DFT results

Calculations on the (210) surface of ScNiB2 (Pnma) (no spin) with r2SCAN yield a surface energy of 2.21 J/m².
With r2SCAN, we obtain for the Pd2Sr2Sb (100) surface (C2/c) a surface energy of 0.68 J/m².